First-principles data

Formula	Method	Remark	Nearest-neighbour Rh_ads–Si_surf distance [Å]	Nearest-neighbour distance from adsorbate Rh to surface Rh [Å]	Nearest-neighbour C_ads–Rh_surf distance [Å]	Longest intra-adsorbate Rh-C bond length [Å]	Longest C–C bond in the adsorbed species [Å]	Longest intra-adsorbate C-O bond length [Å]
RhCp(CO)2 adsorbed on Si-terminated MnP-type RhSi(011) (axes b < a < c)	rev-vdW-DF2	some starts fell apart, so it may be short-lived	2.37	2.83	2.03	2.33	1.44	1.19